First-principles data

diamond (Fd-3m) with As on 1.56% of the C sites (2.8×10²¹ cm⁻³), periodic array of neutral dopants, at the undoped r2SCAN lattice by r2SCAN (remark: the same calculation in HSE06 missed its lab check) => relative shift in the optical (conductivity) effective mass caused by the spin–orbit interaction (undoped host, rigid-band model, matched electron concentration) 0.0 %
Mo/Si-terminated tetragonal MoSi2(110) surface with subsurface interstitial F, least strongly bound atom of the F adlayer (5.6 nm⁻², 3 per cell), lowest-energy site at a depth of 2.15 to 4.3 Å, other adatoms remaining on the surface by rev-vdW-DF2 (remark: this method missed its lab check on pure metals; run without spin, though it may be magnetic; metastable, as a structure with a displaced host atom lies over 1 eV lower) => energy difference ΔE with respect to F at the surface adsorption site 4.87 eV
InN, Pd interstitial by r2SCAN with HSE06 band edges (remark: a lower state may be missing; a further charge may be stable; this method missed its lab check) => upper limit of the stable charge-state range 2 e, minimum stable charge state 0.00 e
ordered Hf0.5Zr0.5O2 (space group No. 7), N atom occupying an O lattice site, O site, CN = 2 Hf + 2 Zr, ⟨d⟩ = 2.19 Å, M = 1 μB (q = +4) and 0 μB (q = +3) by r2SCAN (remark: it has rearranged away from the named sites; one charge is never the lowest (negative U); such values missed their lab check) => ħΩ (charge +4, +4/+3 configuration coordinate) 31 meV, Franck–Condon shift d_FC in charge state +3, from the geometry of charge state +4 1.34 eV, dimensionless Huang–Rhys coupling constant S for the defect relaxing in charge state +3 from its charge +4 geometry 35, ħΩ (charge +3, +4/+3 configuration coordinate) 33 meV, emission bandwidth at 0 K for electron capture by a center of charge +4 0.57 eV
the reaction Mo(PhMe)2* → Mo(cyclo[C(CH2)CHCHCHCHCH])(PhMe)* + H* on Mo(110) precovered with 1.1 PhMe per nm², 1.75 nm² cell by harmonic transition-state theory on rev-vdW-DF2 (remark: this method missed its lab check on clean surfaces' barriers; the barrier may be far too high, as the path may not begin at the reactant's lowest pose; may be too fast, as any rise to the separated fragments isn't counted) => 200 °C forward rate constant, log10(k/s⁻¹) 10.0, 300 °C forward rate constant, log10(k/s⁻¹) 10.6, 400 °C forward rate constant, log10(k/s⁻¹) 11.0
monoclinic HfO2 (space group P21/c), Sr on Hf's site next to interstitial H, charge -1, atom: O with 1 H at 0.97 Å, 2 Hf at 2.10 to 2.20 Å, 1 Sr at 2.35 Å and 1 O at 2.54 Å, 1.0 Å from the defect by r2SCAN => ground-state partial charge on oxygen from Bader analysis -1.34 e, change in O Bader charge relative to the perfect crystal -0.05 e
RuF5 on C2H5/Ru(0001) at a precoverage of 4.9 C2H5/nm², slab cell with a surface area of 1.02 nm² by rev-vdW-DF2 (remark: the layer rearranges into a higher form than its reference, and a lower one may exist; the layer has a lower arrangement that the search missed; the search may have missed a lower arrangement of the layer) => Bader charge on the adsorbate (net) -1.71 e, Δφ on adsorption 1.32 eV, highest harmonic vibrational frequency of the adsorbate 557 cm-1
atomic H on Si-terminated IrSi(011) (b < a < c setting) with 5.1 Cl per nm² preadsorbed, slab cell with a surface area of 1.57 nm² by RPBE//rev-vdW-DF2 (remark: the same calculation in rev-vdW-DF2 missed its lab check on clean surfaces) => formation energy relative to H2(g) -0.38 eV, shift in adsorption energy vs. the clean surface (positive if weaker) -0.15 eV
Si(110) covered with hydrogen except at the reacting site, band of the Si-H stretch of SiH bonded to three Si (one mode per cell) at the reacting site before the step Cl* + H* → HCl(g) (at two top atoms that face each other across a trough (Ge-Cl and Ge-H)), 1.3 nm² per periodic cell by PBEsol => harmonic vibrational wavenumber ν̃ 2108 cm-1
aqueous cleavage of the Si-O bond of the silicon oxynitride cluster model Si(NH2)(OH)2-OSiH3 by F⁻ with NH4⁺, associative reaction path, 1 M etchant as a preformed complex, 3 added explicit waters by PBE0-D3(BJ)/SMD//B3LYP-D4 (remark: this method missed its lab check) => ΔG‡ at 25 °C (maximum rise in G from the reactants or any prior minimum) 55.0 kJ mol⁻¹, log10 of the per-bond transition state theory rate in s⁻¹ at 25 °C with 1 M preformed etchant complex 3.2
neutral Si–O bond hydrolysis in Si(OSiH3)(OH)2–OSiH3 (SiO2 cluster model) in water, associative mechanism in pure water, 2 extra explicit H2O, alternative to the lowest-energy path found by LC-ωPBE-D3(BJ)/SMD//B3LYP-D4 (remark: this method missed its lab check) => ΔG‡ at 25 °C (maximum rise in G from the reactants or any prior minimum) 94.2 kJ mol⁻¹
gas-phase dissociation Pt(CO)2(NMe3)⁺ → Pt(CO)(NMe3) + CO⁺ by ωB97M-V//ωB97X-D3(BJ) (remark: not checked against measurements) => dissociation energy (T = 0 K) 7.80 eV
bare β-Ga2O3(010), surface Ga atom (bonded to 3 O, and to Zn of the adsorbate; 0.1 Å below the adsorbate-free surface's top heavy atom) beside reacted ZnEt2 (split into C2H5Zn (on Ga and O) and C2H5 (on Ga)), coverage 0.73 per nm² by r2SCAN ΔSCF on r2SCAN+rVV10 geometries (remark: its lab check passed, but had no case like this; the surface is metastable, as it has a lower form; other products may be lower) => E_B(Ga 2p3/2) − E_B(substrate Ga 2p3/2) 0.15 eV, Ga 2p3/2 core-level shift excluding final-state screening, relative to the same line of the substrate 0.40 eV, core-hole screening contribution to the Ga 2p3/2 BE shift relative to the substrate signal -0.25 eV
bare TiN(100), ordered monolayer of the phosphonic acid C11H26NO3P (R-PO(OH)2 → RPO3H* + ½ H2, R = 11-aminoundecyl), 4.48 molecules per nm², 2 per cell by optB88-vdW on rev-vdW-DF2 geometries (remark: not checked against measurements; noisy by about 0.05 eV) => work function of the bare surface 3.18 eV
amorphous In-Ga oxide (In:Ga = 2:1), In atom (bonded to 6 O at 2.07 to 2.49 Å), defect-free, quenched sample 4 by r2SCAN (remark: such values missed their lab check, which had only other elements; a learned potential made the glass) => indium-115 quadrupolar coupling C_Q -225 MHz, η_Q 0.04
Cu (space group No. 225), ordered substitutional alloy with Ag occupying 1/16 of the Cu sites, neutral Im-3m Cu15Ag cell, [110] uniaxial tensile loading, all other stresses relaxed to zero by r2SCAN => elastic strain energy per atom under a tensile strain of 1% 0.5 meV atom⁻¹, elastic strain energy per atom under a tensile strain of 2.5% 2.9 meV atom⁻¹, elastic strain energy per atom under a tensile strain of 5% 9.6 meV atom⁻¹, elastic strain energy per atom under a tensile strain of 6.2% 13.6 meV atom⁻¹, elastic strain energy per atom under a tensile strain of 7.5% 17.7 meV atom⁻¹, elastic strain energy per atom under a tensile strain of 8.1% 19.8 meV atom⁻¹
amorphous In-Zn oxide (In:Zn = 1:5), O atom (bonded to 2 In and 2 Zn; 3.65 Å from the defect) at an O vacancy holding two H (charge +2; as one H on metal and a hydroxyl; the missing O was bonded to 4 Zn; nearest metals Zn at 1.9 Å, Zn at 2.0 Å, Zn at 2.2 Å, Zn at 2.4 Å and Zn at 2.7 Å) by LAK on r2SCAN geometries (remark: such values missed their lab check; a learned potential made the glass) => nuclear quadrupole coupling constant C_Q of ¹⁷O 1.69 MHz
Ag(111) (clean surface), ordered monolayer of the phosphonic acid C7H9O3P (R-PO(OH)2 → RPO3H* + ½ H2, R = benzyl) by BEEF-vdW on rev-vdW-DF2 geometries (remark: this kind of calculation missed its lab check) => energetically most favorable coverage on a per-molecule basis (out of 3.47, 3.97 and 4.63) 3.47 molecules/nm²
reaction 3 HfBr4(g) + 9/2 N2H4(g) → Hf3N4(s) + 3/2 N2(g) + 12 HBr(g) + 2 NH3(g) by r2SCAN+rVV10//rev-vdW-DF2 (remark: this method missed its lab check, putting depositions too far uphill) => reaction energy without zero-point or thermal corrections 2.16 eV, ΔG at 200 °C with each gas at 1 bar -4.09 eV, ΔG at 300 °C with each gas at 1 bar -5.05 eV, ΔG at 400 °C with each gas at 1 bar -6.01 eV
non-crystalline In–Ga–Zn oxide with [In]:[Ga]:[Zn] = 3:1:1, In atom (with a share of the trapped electrons; neighbours O at 2.12, 2.23, 2.25 and 2.28 Å; H at 2.03 Å; nearest metal Ga at 2.76 Å; 1.98 Å from the defect) at an O vacancy with one H 2.8 Å away (charge -1; as H on metal; the missing O was bonded to 3 In and 1 Ga; the metals nearest to the vacant site are Ga at 1.4 Å, In at 2.0 Å, In at 2.5 Å, In at 3.6 Å and Ga at 3.9 Å) by r2SCAN (remark: not checked against measurements; a learned potential made the glass; metals trap two of the electrons, and in HSE06 such forms are almost never as stable as charge +1; without the cell's charged background, about 0.2 eV higher per unit of positive charge; with the core hole its sign may differ) => initial-state In 1s core-level binding energy shift relative to the In average in the defect-free film 0.35 eV, initial-state contribution to the In 1s binding energy shift, referenced to the same atom with no defect present 0.51 eV
HF2⁻-induced splitting of Si(OSiH3)(OH)2-OSiH3 (SiO2 model cluster) at its Si–O bond under aqueous conditions, with 4 extra explicit water molecules and 1 M etchant, via an associative route by ωB97M-V/C-PCM//B3LYP-D4 (remark: this method missed its lab check; the change with temperature is unreliable) => log10 of the Eyring rate constant per bond (s⁻¹) at 80 °C and 1 M etchant 3.7
reaction Co(iPr-amd)2* → Co(CH3CH(CH3)NC(CH2)NCH(CH3)CH3)(iPr-amd)* + H* on Si-terminated CoSi2(111) precovered with 16.1 Si per nm², 1.49 nm² cell, iPr-amd: N,N'-diisopropylacetamidinate by RPBE//rev-vdW-DF2 (remark: may be bound too weakly, as this method favours another spin; the reactant is unbound in this method, so this means little) => E_a from the adsorbed reactant 0.51 eV
cubic rocksalt (B1) ZnO doped with titanium on 4.17% of the cation sites, charge-balanced by vacancies on 4.17% of the cation sites, fully relaxed, single Zn44Ti2O48 SQS by HSE06 on r2SCAN+rVV10 geometries (remark: not checked against measurements) => valence band edge relative to the wurtzite VBM, with levels aligned at the anions -0.10 eV, shift of the conduction band minimum from its wurtzite-phase value, referenced to the anions 0.31 eV
O_i near the a-ZrO2/a-SiO2 interface, 0.4 Å past interface 1 into the amorphous ZrO2, for q = +2 bound to 1 O + 1 Zr, for q = -2 bound to 1 Si + 1 Zr by TASK (remark: one site in one model; shallow levels aren't counted; includes a wider rearrangement of the stack) => stable charge state at the VBM of amorphous ZrO2 1 e, thermodynamically stable charge state for E_F at the a-ZrO2 CBM -2 e